Computed values

crystal & symmetry & case & method & remark & result \\
\hline
La$_2$AsTe & R3m & $\mathrm{I_{Te}}$ center, 1-in-13 replacement & r²SCAN & - & lattice parameter a 4.377 angstrom; c 23.33 angstrom; average distance from the impurity site to the 6 nearest atoms 3.419 angstrom; change in cell volume per atom 0.109 % \\
MoCr & Cmmm & (0 1 0) slab, 6.4 Å thick film & optB86b-vdW & - & N(E) within ~0.2 eV of E$_F$ 1.164 states/eV per atom; DOS spin polarization near E$_F$ -2.95 %; largest on-site spin moment 1.012 μ_B \\
CaMnF6 & Fm-3m & Fe substituting for Mn, 1 in 4 & WC & - & total spin magnetic moment of the cell 13 μ_B; largest on-site spin moment 3.298 μ_B \\
Sr$_3$Ca$_3$HfO$_8$ & C2/m & - & r²SCAN & - & volume per atom 16 A^3/atom \\
ordered Hf$_{0.2}$Zr$_{0.8}$N & I4/mmm & - & GGA-PBEsol & - & enthalpy of formation -2.0 eV per atom \\
ordered PbS$_{0.2}$Se$_{0.4}$Te$_{0.4}$ & I4mm & - & PET-OMat-S (machine-learned potential) & without LO-TO splitting & maximum zone-center phonon frequency (no LO-TO splitting) 191 cm⁻¹ \\
ordered AlP$_{0.25}$As$_{0.75}$ & P3m1 & - & HISS & - & calculated lowest direct bandgap 2.956 eV; m$_h$* (harmonic average over directions) 0.339 mₑ \\
barium zirconium oxide & I4/mcm & $\mathrm{Ca_{Zr}}$ center, with 8.33% calcium & GGA-PBEsol & doubtful: the moment doesn't fit the electron count, so bands are partly filled on this k-mesh & total spin magnetic moment of the cell 1.838 μ_B; largest on-site spin moment 0.089 μ_B \\
ordered Hf$_{0.5}$Zr$_{0.5}$S$_{1.5}$Te$_{0.5}$ & P2/m & $\mathrm{Nb_{Hf}}$ center (4-fold site), 1-in-4 replacement & rVV10 & doubtful & total spin magnetic moment of the cell 0.269 μ_B; largest on-site spin moment 0.176 μ_B \\
Hf$_3$RhPd$_2$Al$_3$ & P$\bar{6}$2m & (10$\bar{1}$0) slab, 18.6 Å thick film & HSE & doubtful: it includes the strain energy of another functional's geometry & specific surface energy 2.1 J/m2 \\
Hf$_2$TiMo$_9$ & Immm & - & GGA-PBEsol & - & longitudinal acoustic velocity (polycrystalline average) 5.608 km/s; polycrystalline transverse sound velocity 2.854 km/s; Debye temperature derived from elastic moduli 377.8 K \\
SrAlGaS$_4$ & I222 & - & MS1 & - & volume per atom 24 A^3/atom \\